DFT (LDA) predicts that In2Ga2S2TeSe [Pm, No. 6] has a ΔEf of -0.46 eV per atom.
r²SCAN+SOC predicts that Ga3In2Bi5 [I-4m2] (+0.8% biaxial strain in the (100) plane) has a DOS near EF (about ±0.2 eV) of 0.120 states/eV per atom.